| Compound | Symmetry | Functional | Average volume per atom [Å³/atom] |
|---|---|---|---|
| RuGe | P6/mmm, hexagonal | PBEsol | 16.4 |
| Sc4AgNi2Hg | R-3m | BEEF-vdW | 18.8 |
| Co4FePtNi12 | P-1, triclinic | PBEsol | 10.7 |
| Ti3B2O | C2/m | r2SCAN+D3(BJ)-ATM | 10.7 |